First-principles data

Calculations on Sr4Fe3O10 (I4/mmm) with r²SCAN+U yield an E_f of -2.4 eV per atom.
Calculations on BaNi4O8 (R-3m, no. 166) with r²SCAN+U yield an E_f of -1.2 eV per atom.
Calculations on Mn3Pd7 (C2/m, no. 12) with DFT (r2SCAN) yield an E_f of -0.4 eV per atom.
Calculations on ErSc(BO3)2 (R-3) with DFT (r2SCAN) yield an E_f of -3.3 eV per atom.
Calculations on La4ZnTe3 (Pm-3m, no. 221) with r²SCAN+rVV10 yield an E_f of -1.4 eV per atom.
Calculations on TaNiPt2 (I4/mmm, no. 139) with DFT (r2SCAN) yield an E_f of -0.7 eV per atom.
Calculations on Li2C2 (Immm, no. 71) with hybrid DFT (HSE06) yield an E_f of 0.0 eV per atom. When it is measured, the formation enthalpy is -59.5 kJ/mol (orthorhombic, 298.15 K).
With DFT (r2SCAN), we obtain for Ti2FeRu2Rh3B2 (Pbam, no. 55) an E_f of -0.6 eV per atom.
With PBE0, we obtain for CaY2BeO5 (Pna21) an E_f of -3.3 eV per atom.
Calculations on RaTiO3 (Amm2) with DFT (r2SCAN) yield an E_f of -3.3 eV per atom.
With DFT (r2SCAN), we obtain for ZrSiPo (P4/nmm) an E_f of -0.7 eV per atom.
Calculations on TaNb (Cmmm, no. 65) with DFT (r2SCAN) yield an E_f of 0.0 eV per atom.